wurtzite-stannite SnCdCu$_2$S$_4$; r2SCAN; ρ: 4.76 g/cm³; formation energy with respect to competing phases: 9 meV atom⁻¹; cohesive energy of the solid: 3.52 eV/atom [observed: SnCdCu2S4 (tetragonal, I-42m): density 4.766 g/cm³ (X-ray density)]